Simulation summary

1. full-Heusler Sr₂AuBi: r2SCAN meta-GGA shear modulus 22 GPa, Young's modulus 55 GPa
2. Sc₃GaO₆ (Ia3̄): r2SCAN+rVV10 shear modulus 83 GPa, Young's modulus 217 GPa
3. CaCo₄O₈ (C2/m): r2SCAN+U shear modulus 60 GPa, Young's modulus 150 GPa
4. Sc₂Zr₂Co₂In₅ (P2/m): r2SCAN meta-GGA shear modulus 49 GPa, Young's modulus 123 GPa
5. In₃VO₇ (Cmcm): r2SCAN+U shear modulus 70 GPa, Young's modulus 185 GPa
6. LaAgSb₂ (P4/nmm): r2SCAN meta-GGA shear modulus 32 GPa, Young's modulus 83 GPa
7. Ba₅Ta₄O₁₅ (P3̄m1): r2SCAN meta-GGA shear modulus 68 GPa, Young's modulus 172 GPa
8. Al₁₆Ti₇OsO₄₀ (Fmm2): r2SCAN meta-GGA shear modulus 100 GPa, Young's modulus 258 GPa
9. Li3BN2 (P42/mnm): r2SCAN+rVV10 shear modulus 53 GPa, Young's modulus 129 GPa
10. Co₅Ni (P6̄2m): r2SCAN+rVV10 shear modulus 93 GPa, Young's modulus 247 GPa
11. dicalcium cuprate (Immm): r2SCAN+rVV10 shear modulus 74 GPa, Young's modulus 186 GPa
12. W2NiB2 (Immm): r2SCAN meta-GGA shear modulus 210 GPa, Young's modulus 525 GPa
13. AgIn₂SbTe₂ (Cm): r2SCAN+rVV10 shear modulus 16 GPa, Young's modulus 42 GPa
14. fergusonite-type neodymium tantalate: r2SCAN meta-GGA shear modulus 68 GPa, Young's modulus 176 GPa
15. NdMnO₄ (P2₁/c): r2SCAN meta-GGA shear modulus 47 GPa, Young's modulus 124 GPa
16. Ni₂Ga₂Ge (P3̄m1): r2SCAN meta-GGA shear modulus 66 GPa, Young's modulus 170 GPa
17. CdCN2 (I-42d): r2SCAN meta-GGA shear modulus 7 GPa, Young's modulus 20 GPa
18. Ba3GeO (Pnma): r2SCAN+rVV10 shear modulus 23 GPa, Young's modulus 59 GPa
19. HfCoAl₂ (Cmcm): r2SCAN meta-GGA shear modulus 83 GPa, Young's modulus 210 GPa
20. Ti₃NbAl₂ (P3̄m1): r2SCAN meta-GGA shear modulus 68 GPa, Young's modulus 175 GPa
21. C14 Ti₂Ni₃Si: GGA-PBEsol shear modulus 110 GPa, Young's modulus 279 GPa
22. NaCdSbS₃ (C2/c): r2SCAN+rVV10 shear modulus 17 GPa, Young's modulus 43 GPa
23. PdPt₆Cu (Fm3̄m): r2SCAN meta-GGA shear modulus 76 GPa, Young's modulus 208 GPa
24. Ca₃Cu₆Sn₅ (Immm): r2SCAN+rVV10 shear modulus 40 GPa, Young's modulus 103 GPa
25. Sc5C2Cl9 (P-1): r2SCAN meta-GGA shear modulus 16 GPa, Young's modulus 42 GPa
26. germanium selenide (Cmcm): r2SCAN+rVV10 shear modulus 18 GPa, Young's modulus 46 GPa
27. K₆BeO₄ (P6₃mc): r2SCAN+rVV10 shear modulus 25 GPa, Young's modulus 63 GPa
28. CuIn24As7Se48 (P1): r2SCAN+rVV10 shear modulus 9 GPa, Young's modulus 26 GPa
29. Sc₄SiTe₃ (P2/c): r2SCAN meta-GGA shear modulus 41 GPa, Young's modulus 101 GPa
30. Ag₂CdGeTe₂S₂ (C2): r2SCAN+rVV10 shear modulus 14 GPa, Young's modulus 39 GPa
31. Sr₃InO (Pm3̄m): r2SCAN+rVV10 shear modulus 31 GPa, Young's modulus 74 GPa
32. Sc₃SbS (Pnma): r2SCAN+rVV10 shear modulus 53 GPa, Young's modulus 133 GPa